Calculated properties

Cs3FH2 [No. 71] | DFT-LDA | calculated E_gap 2.5 eV
fcc Ar [No. 225], at 6 GPa | sX-LDA | calculated E_gap 10.4 eV; vs lab value: Ar (solid, Fm-3m) at ambient pressure: band gap 14.16 eV
Al3InLa4 [No. 12] | GGA-PBEsol | calculated E_gap 0.0 eV
Sr2CdPBi [Cmc21], on the lattice of Ca2CdPBi | LC-ωPBE | calculated E_gap 5.2 eV
AgNi3Sn3 [No. 8], on the lattice of Ni3CuSn3 | HSE12s | calculated E_gap 0.0 eV
CoP2U [No. 129], +1% uniaxial strain along [001] | HSE | calculated E_gap 0.0 eV
O6P2PtSr [No. 148], on the lattice of SrB2PtO6 | r²SCAN | calculated E_gap 1.7 eV
In3As2Sb [P-3m1] | OFR2 | calculated E_gap 0.0 eV
Al4Ca2CuPt [No. 38], on the lattice of Ba2PtCuAl4 | HSEsol | calculated E_gap 0.0 eV
GaMn6Si5Zr [No. 187] | optPBE-vdW | calculated E_gap 0.0 eV
CGeSiSn [No. 24], +1% uniaxial strain along [010] | mBEEF | calculated E_gap 0.8 eV
HgSe7TeZn7 [No. 156], +2% uniaxial strain along [0001], other dimensions held | PBE0 | calculated E_gap 1.6 eV